DFT results

| formula | case | functional | remark | log10 of the rate constant (s⁻¹) for reaction from the adsorbed state at 300 °C | log10 of the rate constant (s⁻¹) for reaction from the adsorbed state at 400 °C |
|---|---|---|---|---|---|
| (101) face of α-cristobalite (SiO2) bearing 4.9 single silanols (≡Si–OH) per square nanometre | reaction O-InMe2* + H2Se → O-InMe(SeH)* + CH4 (co-reactant's ligand exchange; following O-H* + InMe3 → O-InMe2* + CH4; the grafted In is bonded to one O and one OH of the surface), simulation cell of area 1.63 nm² | transition-state theory on r²SCAN+rVV10 | this method missed its lab check on barriers | 5.5 | 6.3 |